First-principles data

SiH3 adsorbed at 1.3 iPr-amd nm⁻² precoverage on the Si-terminated CoSi2(111) surface, 1.49 nm² cell, iPr-amd: N,N'-diisopropylacetamidinate by rev-vdW-DF2 -> closest Si(ads)–Co(surf) contact 2.24 Å, shortest bond from adsorbate Si to surface Si 2.48 Å, closest H(ads)–Si(surf) contact 1.78 Å, longest Si-H bond length in the adsorbate 1.64 Å